Computed values

| Crystal | System | Theory | Remark | System potential energy measured from that of the unperturbed target and the free projectile [eV] |
|---|---|---|---|---|
| Cl-passivated 2×1 Si(100) surface with each dimer atom capped by a single Cl | one impact of a neutral 5 eV H atom, incident along the normal, on a line that passes 1.91 Å from Si 1.2 Å below the top and 0.14 Å from Si 2.5 Å below the top, slab at 0 K, at the moment of the greatest force on the projectile | r2SCAN+rVV10 on r2SCAN geometries | not checked against measurements; one trajectory, not a mean | 4.75 |
| bare (100) face of W | one impact of a neutral 8 eV He atom, incident along the normal, on a line that passes 1.86 Å from W at the top and 1.99 Å from W at the top, slab at 0 K, at the moment of the greatest force on the projectile | DFT-r2SCAN | not checked against measurements; one trajectory, not a mean | 6.52 |
| graphite (0001) | one impact of a neutral 48 eV Ar atom, incident along the normal, aimed at a point 0.1 Å from the highest C atom, on a line that passes 0.10 Å from C at the top and 1.36 Å from C at the top, slab at 0 K, at the moment of the greatest force on the projectile | r2SCAN+rVV10 on r2SCAN geometries | not checked against measurements; one trajectory, not a mean | 21.79 |
| pristine Si0.5Ge0.5(100) in the p(2×2) asymmetric-dimer configuration | one impact of a neutral 25 eV Ar atom, incident along the normal, aimed at a point 0.1 Å from the highest atom, which is Ge, on a line that passes 0.09 Å from Ge at the top and 1.84 Å from Ge 1.7 Å below the top, slab at 0 K, at the moment of the greatest force on the projectile | PBEsol on r2SCAN geometries | not checked against measurements; one trajectory, not a mean | 15.12 |
| bare monoclinic HfO2(-111) | one impact of a neutral 15 eV Ar atom, incident along the normal, aimed at a point 0.1 Å from the middle of the widest gap between the top atoms, on a line that passes 0.30 Å from O 2.0 Å below the top and 1.78 Å from Hf 1.5 Å below the top, slab at 0 K, at the moment of the greatest force on the projectile | RPBE on r2SCAN geometries | not checked against measurements; one trajectory, not a mean | 11.24 |
| rearranged form of amorphous Si3N4 with F and NH | one impact of a neutral 25 eV Ar atom, incident along the normal, on a line that passes 0.33 Å from H 1.0 Å below the top and 0.78 Å from N 1.8 Å below the top, slab at 0 K, at the moment of the greatest force on the projectile | r2SCAN+rVV10 on r2SCAN geometries | not checked against measurements; one trajectory, not a mean; a learned potential made the glass | 7.87 |
| single-layer MoS2 nanosheet | one impact of a neutral 25 eV Ar atom, incident along the normal, aimed at a point 0.1 Å from the highest Mo atom, on a line that passes 1.77 Å from S at the top and 1.80 Å from S at the top, slab at 0 K, at the moment of the greatest force on the projectile | RPBE on r2SCAN geometries | not checked against measurements; one trajectory, not a mean | 17.97 |
| bare (111) face of Cu | one impact of a neutral 25 eV F atom, 0° off normal, aimed 0.1 Å from the uppermost Cu, initial line of flight 0.10 Å from top Cu and 1.36 Å from Cu at depth 2.1 Å, T_sub = 0 K, at the time step with the largest force on the projectile | DFT-r2SCAN | not checked against measurements; the pseudopotentials make the closest collision's repulsion too low; one trajectory, not a mean | 18.71 |
| bare (111) face of Pt | one impact of a neutral 14.3 eV Xe atom, incidence angle 45° from the surface normal, impact parameters 1.59 and 1.69 Å to two top-layer Pt atoms, slab at 0 K, at peak force on the projectile | r2SCAN+rVV10 on r2SCAN geometries | not checked against measurements; one trajectory, not a mean | 4.16 |
| bare (0001) face of Ru | one impact of a neutral 15 eV Ar atom, 0° off normal, aimed 0.1 Å from the uppermost Ru, initial line of flight 0.10 Å from top Ru and 1.48 Å from Ru at depth 2.0 Å, T_sub = 0 K, at the time step with the largest force on the projectile | DFT-r2SCAN | not checked against measurements; one trajectory, not a mean | 11.46 |
| amorphous SiO2 with 1.4 free OH per nm² | one impact of a neutral 15 eV Ar atom, incident along the normal, aimed at a point 0.1 Å from the highest Si atom, on a line that passes 1.28 Å from O at the top and 1.96 Å from H 0.1 Å above the top, slab at 0 K, at the moment of the greatest force on the projectile | PBEsol on r2SCAN geometries | not checked against measurements; one trajectory, not a mean; a learned potential made the glass | 7.04 |
| bare (110) face of Mo | one impact of a neutral 5 eV H atom, incident along the normal, on a line that passes 0.87 Å from Mo at the top and 0.84 Å from Mo 2.1 Å below the top, slab at 0 K, at the moment of the greatest force on the projectile | RPBE on r2SCAN geometries | not checked against measurements; one trajectory, not a mean; leaves out the loss to the electrons, which may be larger | 1.37 |